Simulation summary

## YFBr2, neutral Y vacancy in a sheet, 36-atom cell
HSE12s results
remark: doubtful: the run may have ended in a false, metastable or unconverged electronic or spin state
valence band maximum below the vacuum level: 7.86 eV